PdCuSbO (P4/nmm, #129) by PBEsol -> frequency of the lowest Γ-point optical mode (negative values denote imaginary frequencies) 16.71 1/cm